Calculated properties

1. zinc adatom on aluminum (111): GGA-PBEsol (remark: the same calculation in r2SCAN+rVV10 missed its lab check on barriers) surface migration energy by the hopping mechanism, easiest direction 0.054 eV
2. single Co adatom on Ta(110) with W in a quarter of its top layer: GGA-PBEsol (remark: not checked against measurements; functionals disagree on its spin; the added element's arrangement is assumed) surface migration energy by the hopping mechanism, easiest direction 0.871 eV
3. lone Ta adatom on biaxially stretched graphene (3% tensile strain): r²SCAN+rVV10 (remark: this method missed its lab check on barriers) surface migration energy by the hopping mechanism, easiest direction 0.686 eV
4. F adatom on bare InAs(110): HSE06//r²SCAN+rVV10 (remark: the same calculation in r2SCAN+rVV10 missed its lab check on barriers; the program warned about an electronic state) surface migration energy by the hopping mechanism, easiest direction 0.546 eV